DFT-HSE06 predicts that PdNbHf in P4/nmm (in the unit cell of HfNbAg) has a mean density of states in a window of roughly ±0.2 eV centred on EF of 0.673 states/eV per atom.

vdW-DF3-opt2 gives rhombohedral Sb in R-3m (+1% biaxial strain in the (11-20) plane) (remark: doubtful: the k-mesh, or the interpolation on it, may be too coarse) a mean density of states in a window of roughly ±0.2 eV centred on EF of 0.064 states/eV per atom.